Computed values

Calculations on Co2HoSi2 (space group I4/mmm) with r2SCAN+rVV10 yield a ΔHf of -0.80 eV atom⁻¹.
With r²SCAN, we obtain for Sn3O4 (space group P42/mbc) a ΔHf of -1.56 eV atom⁻¹.
With r²SCAN, we obtain for Al2Sm2SrO7 (space group I4/mmm) a ΔHf of -3.53 eV atom⁻¹.
With r²SCAN, we obtain for MoBa2O4 (space group I4/mmm) a ΔHf of -2.72 eV atom⁻¹.